crystal, case, theory, remark, net growth per cycle (GPC) of Si at 100 °C [atoms/nm²], net growth per cycle (GPC) of Ti at 100 °C [atoms/nm²], net growth per cycle (GPC) of Si at 200 °C [atoms/nm²], net growth per cycle (GPC) of Ti at 200 °C [atoms/nm²]
"thermal ALD, film: Ti₅Si₃, starting surface: Ti₅Si₃(0001), mixed Si/Ti termination, pulse sequence: TiI₄, SiH₃N(CH₃)₂", "doses: 10 Pa for 2 s then 100 Pa for 10 s, with 5 s purges", a mean-field microkinetic model on r²SCAN+rVV10//rev-vdW-DF2 (worse than guessing on published processes), "this model missed its lab check; no growth of Ti5Si3; that may be false, as this functional puts deposition too far uphill", 0.00, 0.00, 0.00, 0.00